Calculated properties

ωB97M-V//ωB97X-D3(BJ) run on gas-phase protolysis NbH3Cp2 + HCOOH → NbH3(HCOO)Cp + CpH (remark: this method missed its lab check on transition metals' reaction enthalpies) finished: enthalpy change of the reaction at 298 K = 93.1 kJ/mol, reaction free energy ΔG at 100 °C and 1 bar = 80.6 kJ/mol, reaction free energy ΔG at 200 °C and 1 bar = 77.5 kJ/mol, reaction free energy ΔG at 300 °C and 1 bar = 74.3 kJ/mol, reaction free energy ΔG at 400 °C and 1 bar = 71.2 kJ/mol
ωB97M-V//ωB97X-D3(BJ) run on protonolysis reaction WO2Cl2(g) + CH3SH(g) → WO2(CH3S)Cl(g) + HCl(g) (remark: this method missed its lab check on transition metals' reaction enthalpies) finished: enthalpy change of the reaction at 298 K = 23.3 kJ/mol, reaction free energy ΔG at 100 °C and 1 bar = 27.3 kJ/mol, reaction free energy ΔG at 200 °C and 1 bar = 28.7 kJ/mol, reaction free energy ΔG at 300 °C and 1 bar = 30.1 kJ/mol, reaction free energy ΔG at 400 °C and 1 bar = 31.5 kJ/mol
PW6B95-D3(BJ)//ωB97X-D3(BJ) run on protonolysis reaction MoO(OH)3Cl(g) + H2O(g) → MoO(OH)4(g) + HCl(g) (remark: the same calculation in ωB97M-V missed its lab check on transition metals' reaction enthalpies) finished: enthalpy change of the reaction at 298 K = 36.3 kJ/mol
r2SCAN-D4//ωB97X-D3(BJ) run on protonolysis reaction WO2ClI(g) + HI(g) → WO2I2(g) + HCl(g) (remark: the same calculation in ωB97M-V missed its lab check on transition metals' reaction enthalpies) finished: enthalpy change of the reaction at 298 K = 6.0 kJ/mol
r2SCAN-D4//ωB97X-D3(BJ) run on vapor-phase conversion of Ru(CH2CHCHCH2)(CO)2 into RuH(CH2CHCHCH2)(OH)(CO)2 via H2O oxidative addition (remark: the same calculation in ωB97M-V missed its lab check on transition metals' reaction enthalpies; a species has a lower, rearranged form) finished: enthalpy change of the reaction at 298 K = -1.2 kJ/mol
PBE0-D3(BJ)//ωB97X-D3(BJ) run on vapor-phase ligand metathesis of SnCl4 with SiH(CH3)3 giving SnHCl3 and SiCl(CH3)3 (remark: not checked against measurements) finished: enthalpy change of the reaction at 298 K = -46.3 kJ/mol
PW6B95-D3(BJ)//ωB97X-D3(BJ) run on gas-phase ligand exchange VOCl3 + Al(N(CH3)2)3 → VO(N(CH3)2)Cl2 + Al(N(CH3)2)2Cl (remark: not checked against measurements) finished: enthalpy change of the reaction at 298 K = -100.0 kJ/mol
ωB97M-V//ωB97X-D3(BJ) run on the gas-phase protolysis MoOCl4 + CH3SH → MoO(CH3S)Cl3 + HCl (remark: this method missed its lab check on transition metals' reaction enthalpies) finished: enthalpy change of the reaction at 298 K = -6.5 kJ/mol, reaction free energy ΔG at 100 °C and 1 bar = -0.4 kJ/mol, reaction free energy ΔG at 200 °C and 1 bar = 1.5 kJ/mol, reaction free energy ΔG at 300 °C and 1 bar = 3.2 kJ/mol, reaction free energy ΔG at 400 °C and 1 bar = 4.9 kJ/mol